Compound, System, Method, Remark, log10 of the rate per empty site in s⁻¹ for gas-phase reactant at 1 Torr crossing the barrier at 150 °C, log10 of the rate per empty site in s⁻¹ for gas-phase reactant at 1 Torr crossing the barrier at 250 °C, log10 of the rate per empty site in s⁻¹ for gas-phase reactant at 1 Torr crossing the barrier at 350 °C
amorphous SiO2 with 4.1 F per nm², "ligand transfer F* + HCOOH → HCOO* + HF, which hands HCOO to a top Si atom (originally bonded to 3 O and 1 F), 1.45 nm² cell", transition-state theory on RPBE//r2SCAN+rVV10, "r2SCAN+rVV10 missed its lab check on barriers; one patch of a glass that a learned potential made; the surface is metastable, as it has a lower form", -13.0, -10.4, -8.6